Simulation summary

With DFT (PBEsol), we obtain for the band of the O-H stretch of hydrogen-bonded OH2 bonded to Al (the 5th highest in wavenumber of 6 such; one mode per cell) on AlN(0001) with Al on-top site coverages θ(OH) = 0.75 and θ(H2O) = 0.25 (A_cell = 1.0 nm²) (remark: the slab has an unscreened polarization field) a d_avg of the bonds involved in the stretching mode of 1.059 Å.
With ωB97M-V//ωB97X-D3(BJ), we obtain for the gas-phase dissociative ionization e⁻ + FeOF2 → FeF2⁺ + O + 2 e⁻ (remark: not checked against measurements; the double hybrid and the other functionals disagree) a thermochemical threshold at 0 K of 12.81 eV.
Calculations on the reaction SiBr2Cl* → SiBrCl* + Br* on Si-terminated ZrSi2(021) (axes c < a < b) with RPBE//rev-vdW-DF2 yield a reaction barrier measured from the adsorbed reactant of 0.28 eV.
With RPA@PBEsol//r2SCAN+rVV10, we obtain for TiCl4 adsorbed on bare W(110) (coverage 0.88 per nm², intact) (remark: not checked against measurements; the RPA's k-mesh may be too coarse; at best metastable, as a reacted form is lower in r2SCAN+rVV10) an adsorption energy, defined as E(adsorbate/surface) − E(surface) − E(free adsorbate) of -3.60 eV.
Calculations on interstitial Al in Re2Al [I4/mmm] (in an open site, not as a dumbbell, lowest such form found) with PBEsol + dilute-defect thermodynamics (remark: not checked against measurements) yield an E_f^eff (300 °C, stoichiometric) of 7.42 eV, an E_f^eff (300 °C, 0.2 at.% excess Al) of 6.48 eV and an E_f^eff (300 °C, 0.2 at.% excess Re) of 8.36 eV.
With r2SCAN+rVV10, we obtain for wurtzite AlN with P on 8.33% of the anion sites (stress-free, Al48P4N44 cell) a κ⊥ (static, perpendicular to c, fixed strain) of 8.41 and a clamped static relative permittivity along the c axis of 10.60.
Calculations on an isolated pair of neutral Ti and W atoms (lowest electronic state found, relative to the separate atoms) with scalar-relativistic LDA (remark: not checked against measurements; lacks spin-orbit coupling, which matters here) yield a two-body interaction energy at 1 Å separation of 120.4 eV, a two-body interaction energy at 1.1 Å separation of 69.76 eV, a two-body interaction energy at 1.2 Å separation of 39.00 eV, a two-body interaction energy at 1.3 Å separation of 20.11 eV, a two-body interaction energy at 1.4 Å separation of 8.701 eV and a two-body interaction energy at 1.5 Å separation of 2.148 eV.
Calculations on the reaction Si-O + HF → Si-F + H-O of one molecule with one Si-O bond in a-SiO2 (1 OH per 6 Si, Si36O75H6 supercell) (single 1.64 Å bond picked for low TS energy, attacked Si 4-fold coordinated by O, leaving O 2-fold coordinated by Si, bond angle at that O 120°) with r2SCAN+rVV10 (remark: the glass is a bond-switching model; counted from a lower form of the glass) yield a zero-point contribution to the precursor-state energy (referenced to the gas-phase molecule and pristine glass) of 0.08 eV, a zero-point correction to ETS, with the free gas and the empty glass as reference of 0.01 eV and a ΔZPE of reaction (vs. free molecule + bare glass) of 0.10 eV.
With LAK + Boltzmann transport with a constant mean free path, we obtain for Ni5Ge3 [C2/c, no. 15] (structure relaxed with r2SCAN, axes chosen so that a > b > c) (remark: not checked against measurements) a three-axis average of the transverse orbital MR at a field-mean free path product of 100 T nm of 4.0 %, a three-axis average of the transverse orbital MR at a field-mean free path product of 1000 T nm of 86 %, an orbital LMR at B × MFP = 100 T nm (mean of three axes) of 2.1 % and an orbital LMR at B × MFP = 1000 T nm (mean of three axes) of 35 %.
Calculations on the surface reaction *HCl → *Cl + *H on the Ru(0001) surface already carrying 7.9 chlorine atoms per nm² (lateral cell area: 1.02 nm²) with harmonic transition-state theory on rev-vdW-DF2 (remark: this method missed its lab check on clean surfaces' barriers) yield a log10 of the rate constant of the forward reaction in s⁻¹ at 200 °C of 7.8, a log10 of the rate constant of the forward reaction in s⁻¹ at 300 °C of 8.6, a log10 of the rate constant of the forward reaction in s⁻¹ at 400 °C of 9.1, a log10 of the backward rate constant in site⁻¹ s⁻¹ at 300 °C and unit coverages of 8.8 and a log10 γ (reaction probability per gas-phase collision with the surface, no blocking by the layer, 300 °C) of -4.3.
Calculations on an extra La atom in hydrogenated amorphous silicon nitride (SiN:H) with 20% H (mean over cells' lowest sites) with DD-PBE0 on r2SCAN geometries (remark: not checked against measurements; the glass is a bond-switching model; charge or spin leaves the guest in some cells; the guest binds to a flaw of the glass in some cells) yield a (1+/0) defect level above the top of the valence band of 4.36 eV.
Calculations on extra O atom at an interstitial site near the amorphous HfO2/amorphous InGaZnO4 interface (1.8 Å into the amorphous HfO2 from interface 1, bonded to 3 Hf at charge +2, bonded to 1 Ga + 2 Hf + 1 In at charge -2) with TASK (remark: one site in one model; the defect moves or rebonds away from this site; not converged with the cell's size; the same calculation in HSE06 missed its lab check) yield a U_eff (q = +1) of -1.17 eV.